{"compound": "Ca23ZnSn4O32 (calcium zinc tin oxide)", "space_group": "Cmmm, no. 65", "method": "PBEsol", "energy of formation [eV per atom]": -2.7}
{"compound": "La3CuGe3", "space_group": "Imm2", "method": "r²SCAN", "energy of formation [eV per atom]": -0.8}
{"compound": "La16Pd31B32C16Bi", "space_group": "I-42m, no. 121", "method": "r²SCAN", "energy of formation [eV per atom]": -0.5}
{"compound": "HfSn7O16", "space_group": "Immm", "method": "r2SCANh", "energy of formation [eV per atom]": -2.1}
{"compound": "TiO", "space_group": "Fm-3m", "method": "r²SCAN", "energy of formation [eV per atom]": -2.5, "lab value": "formation enthalpy = -519.7 kJ/mol, or -2.693 eV/atom (cubic, 298 K)"}
{"compound": "Li2CuSb (lithium copper antimonide)", "space_group": "F-43m, no. 216", "method": "r2SCAN+rVV10", "energy of formation [eV per atom]": -0.5}
{"compound": "TlAsO2", "space_group": "Pbcm, no. 57", "method": "r2SCAN+rVV10", "energy of formation [eV per atom]": -1.2}
{"compound": "ordered ZnTe0.8Se0.2", "space_group": "P3m1, no. 156", "method": "r2SCAN+rVV10", "energy of formation [eV per atom]": -0.6}
{"compound": "Fe2Ge3O8", "space_group": "P63mc, no. 186", "method": "HSE06", "energy of formation [eV per atom]": -1.6}
{"compound": "Cd2ZnTe2Se", "space_group": "Cmc21", "method": "r²SCAN", "energy of formation [eV per atom]": -0.6}
{"compound": "NiAs-type PtBi", "method": "PBEsol", "energy of formation [eV per atom]": -0.3}
{"compound": "beta-Li3Sb", "method": "r2SCAN+rVV10", "energy of formation [eV per atom]": -0.7}
{"compound": "MoCr2 intermetallic", "space_group": "Fd-3m, no. 227", "method": "r²SCAN", "energy of formation [eV per atom]": 0.3}
{"compound": "Ca2MgMoO6 (calcium magnesium molybdenum oxide)", "space_group": "P21/c, no. 14", "method": "r²SCAN", "energy of formation [eV per atom]": -2.9}
{"compound": "HfTiInC", "space_group": "P-3m1", "method": "r²SCAN", "energy of formation [eV per atom]": -0.8}
{"compound": "Ta2ReTc intermetallic", "space_group": "Fm-3m, no. 225", "method": "r²SCAN", "energy of formation [eV per atom]": -0.5}
{"compound": "Cs4Sb2O5", "space_group": "Cm, no. 8", "method": "HSE06+D3", "energy of formation [eV per atom]": -1.6}
{"compound": "Zr6PtPb2 intermetallic", "space_group": "P-62m, no. 189", "method": "r²SCAN", "energy of formation [eV per atom]": -0.5}
{"compound": "Cu3Mn3Te8 (copper manganese telluride)", "space_group": "R-3m, no. 166", "method": "r²SCAN", "energy of formation [eV per atom]": -0.3}
{"compound": "AlSiCN", "space_group": "P3m1, no. 156", "method": "r²SCAN", "energy of formation [eV per atom]": -0.9}
{"compound": "GeSi2As3", "space_group": "C2/m", "method": "r2SCAN+D4", "energy of formation [eV per atom]": -0.1}
{"compound": "RbNi5Sb3 (rubidium nickel antimonide)", "space_group": "Cmcm, no. 63", "method": "r²SCAN", "energy of formation [eV per atom]": -0.2}
{"compound": "GdRhIn5 intermetallic", "space_group": "P4/mmm, no. 123", "method": "r²SCAN", "energy of formation [eV per atom]": -0.5}
{"compound": "YMn8Fe4 intermetallic", "space_group": "Cm, no. 8", "method": "r²SCAN", "energy of formation [eV per atom]": 0.0}
{"compound": "Fe6CoSi", "space_group": "P4/mmm", "method": "r²SCAN", "energy of formation [eV per atom]": -0.1}
{"compound": "Zr3Al", "space_group": "Pm-3m", "method": "r²SCAN", "energy of formation [eV per atom]": -0.3}
{"compound": "Ti24Al8C16O", "space_group": "P3m1", "system": "no spin", "method": "r²SCAN", "energy of formation [eV per atom]": -0.9}
{"compound": "Bi7V24AsO72", "space_group": "C2", "method": "r²SCAN", "energy of formation [eV per atom]": -2.2}
{"compound": "CsHgSbSe3", "space_group": "Cmc21, no. 36", "method": "r2SCAN+rVV10", "energy of formation [eV per atom]": -0.6}
{"compound": "SrPdSi (strontium palladium silicide)", "space_group": "P213, no. 198", "method": "r²SCAN", "energy of formation [eV per atom]": -0.8}
{"compound": "TaSi (tantalum silicide)", "space_group": "Immm, no. 71", "method": "r²SCAN", "energy of formation [eV per atom]": -0.5}
{"compound": "Nd4ZrN5 (neodymium zirconium nitride)", "space_group": "I4, no. 79", "method": "r²SCAN", "energy of formation [eV per atom]": -1.7}